Compound; Case; Functional; Remark; Energy of reactive adsorption from the gas phase, negative for exothermic adsorption [eV]
F2 adsorbed on bare monoclinic HfO2(001); coverage 0.95 per nm², reacted: split into 2 × F (on Hf), 1 F-F bond opened; rev-vdW-DF2//r2SCAN+rVV10; "not checked against measurements; the surface is metastable, as it has a lower form"; -6.13
H₂O₂ on GaN(0001) where each top Ga atom carries either OH (three in four) or H₂O (one in four); coverage 0.95 per nm², reacted: split into O2H (on Ga) and H (on O), 1 O-H bond opened; r2SCAN+rVV10; "not checked against measurements; the slab has an unscreened polarization field; the surface is metastable, as it has a lower form; other products may be lower"; -1.04